Computed values

Al7BN8 [Cm, monoclinic], P atom occupying a B lattice site, an ordered alloy, with the pure elements as reservoirs / HSE06 (remark: not checked against measurements) / ΔHf (EF = E_VBM + Eg/2): 0.73 eV / lowest-formation-energy charge state at midgap: 2 e / ΔEf(q = +2) with the Fermi energy at the VBM: -4.33 eV / ΔEf(q = 0) with the Fermi energy at the VBM: 2.34 eV / ΔEf(q = -2) with the Fermi energy at the VBM: 10.36 eV
aqueous reaction Zn(OH)(H2O)2-OGa(OH)2(H2O) + HF (Zn-O scission, cluster model of In, Ga, Zn or Sn oxide, e.g. IGZO, ITO), 3 further explicit waters, etchant at 1 mol/L, a path on which the metal first binds the new group / LC-ωPBE-D3(BJ)/SMD//B3LYP-D4 (remark: this method missed its lab check; includes the metal's uptake of water; the metal may hold too few waters; forms with a further bridge, which can be much lower, were left out) / ΔG of the reactant complex vs. separated reactants (25 °C): -24.5 kJ/mol / G(TS1) − G(separated reactants) for Zn–F formation at 25 °C: -8.1 kJ/mol / ΔG(INT) relative to isolated reactants (bond unbroken, new metal-bound group other than H₂O, T = 25 °C): -30.2 kJ/mol / G_rel(TS2) at 25 °C (Zn–O bond rupture, isolated reactants = 0): -2.2 kJ/mol / ΔG(separated reactants → product complex) at 25 °C: -24.4 kJ/mol
4H-silicon carbide, Cu atom occupying a C lattice site, on the 2a site with 4 Si neighbours at a mean 1.89 Å / HSE06 (remark: a further charge may be stable; a charge may not be stable; this method missed its lab check) / lowest stable defect charge state: -2 e
the aqueous equilibrium [AuCl(H2O)] + Cl⁻ ⇌ [AuCl2]⁻ + H2O / DLPNO-CCSD(T)/CBS//B3LYP-D4 plus ωB97M-V/SMD solvation with no outer waters (remark: the same calculation in ωB97M-V/SMD missed its lab check; the method's mean absolute error on like measurements is 9.5 log units) / log10 K_assoc at T = 25 °C: 15.4
vacant O site in amorphous In2O3, mean over sites / HSE06 (remark: a learned potential made the glass; not checked against measurements; the RPA puts such levels lower in energy; leaves out sites that trap nothing, so probably too deep for the whole film; some of its traps are shallow in r2SCAN, and may ionise in a larger cell) / (2+/0) charge transition level below the CBM: -0.56 eV / thermodynamic transition level ε(+2/0) measured downwards from the CBM, after any downhill hop in each charge state: -0.79 eV / depth of the +2/0 charge-transition level below the conduction-band minimum, same site for both charge states: -0.45 eV
amorphous In-Ga-Zn-O (In:Ga:Zn = 5:1:3), O atom (bonded to 2 In and 1 Ga; 2.54 Å from the defect) at interstitial H (charge -1; as H on metal; nearest metals Zn at 1.7 Å, Zn at 1.8 Å, Zn at 1.9 Å, In at 3.3 Å and In at 3.3 Å) / r²SCAN (remark: such values missed their lab check; a learned potential made the glass; usually not the lowest form at this charge) / electric quadrupole coupling constant C_Q of the O-17 nucleus: 5.29 MHz / quadrupole asymmetry parameter η: 0.59
calcium cadmium germanide CaCdGe [P-62m, hexagonal], r2SCAN structure / r²SCAN (remark: its Fermi surface is small, so slight doping could change this greatly) / ρλ along the a axis at constant λ: 339 ×10⁻¹⁶ Ω m² / c-axis ρ₀λ figure of merit in the constant-mean-free-path approximation: 223 ×10⁻¹⁶ Ω m² / ρλ product (constant mean free path, from the direction-averaged conductivity): 289 ×10⁻¹⁶ Ω m²
amorphous In-Ga-Zn oxide (In:Ga:Zn = 3:2:1), In atom (neighbours O at 2.11, 2.12, 2.12 and 2.18 Å; nearest metal In at 3.17 Å; 3.79 Å from the defect) at an O vacancy holding one H (charge 0; as H on metal; the missing O was bonded to 1 In, 1 Ga and 1 Zn; nearest metals Zn at 1.9 Å, Ga at 1.9 Å, In at 2.2 Å, Ga at 3.3 Å and Ga at 3.8 Å) / r²SCAN (remark: not checked against measurements; a learned potential made the glass; this method's Ga and In couplings were 30 to 70% too small in two measured radicals; the isotropic part lacks core polarization; this form is never the stable one in HSE06) / A_iso(¹¹⁵In): 1859 MHz / ¹¹⁵In hyperfine coupling tensor principal component (smallest in magnitude): 1807 MHz / principal value of A(¹¹⁵In) with the second-largest magnitude: 1809 MHz / principal value of A(¹¹⁵In) with the largest magnitude: 1962 MHz